DFT results

1. decomposition CHNH* → CNH* + H* over Ni-terminated δ-Ni₂Si(100), indexed with b < a < c: optB88-vdW//rev-vdW-DF2 (remark: the same calculation in rev-vdW-DF2 missed its lab check) transition-state energy relative to the adsorbed reactant 1.10 eV